Calculated properties

| Formula | Symmetry | Case | Functional | Theoretical band gap [eV] |
|---|---|---|---|---|
| tetragonal Mg5 O6 Zn1 | No. 115 | - | HSE06 | 4.0 |
| rhombohedral C1 I2 Y2 | No. 166 | atomically thin sheet, 2L | rVV10 | 0.5 |
| Ti3Ir2NiInAl2 | Amm2 | - | r2SCAN+rVV10 | 0.0 |
| (100)-oriented tetragonal Cd2 Hg2 Mg1 Se5 surface | No. 119 | slab thickness = 8.6 Å | WC | 1.2 |